First-principles data

[r2SCAN meta-GGA] an NbOI2-type monolayer of NbOBr2, at +4% strain along the metal-oxygen chain axis with the other axis held, uniform polarization reversal at fixed lattice (remark: not checked against measurements): switching barrier = 208.48 meV per 8-atom cell